Compound, Space group, Functional, Remark, ΔHf [eV atom⁻¹]
NbWTi2C4, R3m, PET-OMAD-S (machine-learned potential), -, -0.6
cubic TiNbMoCo, No. 216, SevenNet-l3i5 (machine-learned potential), -, -0.2
ZrTi2S3Se3, P3m1, rVV10, -, -1.3
tetragonal NbCu3, No. 123, PBEsol, -, 0.0
tetragonal Ca3PN3, No. 123, LDA, doubtful: it includes the strain energy of another functional's geometry, -1.0
Co2RuAl3, P4/mmm, RPA@PBEsol, doubtful: it includes the strain energy of another functional's geometry, -0.6
Nb2Ga, I4/mmm, HSE06, -, -0.3
CaMg2Pt3, P4/mmm, r²SCAN+SOC, -, -0.8